According to MS1, monoclinic SnZrSe2Te2 (space group Cm) (-3.6% biaxial strain parallel to (100), zero out-of-plane strain) has a density of states within about 0.2 eV of the Fermi level of 0.246 states/eV per atom.
According to vdW-DF2, hexagonal Co4NiCu (space group P-6) has a density of states within about 0.2 eV of the Fermi level of 1.017 states/eV per atom, a spin polarisation near the Fermi level of -71.02 %, a largest spin moment on one atom of 1.587 μB, a magnetocrystalline anisotropy (positive for an easy axis) of 0.036 meV/atom, a magnetocrystalline anisotropy per volume (positive for an easy axis) of 0.544 MJ/m³ and an orbital moment of the most magnetic element of 0.067 μB.